[PBE] Sn5S2Se3 [R-3m]: formation enthalpy = -0.42 eV atom⁻¹
[WC] VNb2GeSi5 [I4mm]: density of states within about 0.2 eV of the Fermi energy = 0.352 states/eV per atom
[GFN1-xTB (tight binding)] AlB3N4 [P3m1] (remark: doubtful): directionally averaged hole effective mass (harmonic mean) = 2.409 m_0
[HSE06@PBE] KMgSb [P4/nmm], biaxially strained by -4.5% in the (001) plane: calculated electronic band gap = 2.11 eV
[LDA] Ti3InN4 [Pm-3m]: mass density = 6.566 g cm⁻³, mean nearest-neighbor separation = 2.150 Å, a = 4.300 Å, average Ti-site bond length (6 nearest neighbors) = 2.150 Å
[PBEsol] CdZnS2 [P6_3mc], biaxially strained by +2% in the (10-10) plane: directionally averaged hole effective mass (harmonic mean) = 0.370 m_0, E(ε) − E(0) = 5.449 meV per atom, direction-averaged in-plane stress σ_ip (positive for tension) = 2.121 GPa
[PBE] HfZr3Si3Ge [Pm]: mass density = 7.060 g cm⁻³, mean nearest-neighbor separation = 2.627 Å, a = 5.329 Å, lattice constant b = 3.828 Å, unit cell dimension c = 7.023 Å, β (conventional cell) = 90.02 °
[PET-OMAD-S (machine-learned potential)] InGaPSb [P3m1], +3% shear strain between [1-100] and [11-20]: E(ε) − E(0) = 1.090 meV per atom, stress in shear = 0.441 GPa